Calculated properties

Ga$_{2}$CoV (space group P4/mmm) by HSE06 => volume 13 Å³ per atom
CsGeTeS$_{2}$ (space group P1) by HSE06 => volume 37 Å³ per atom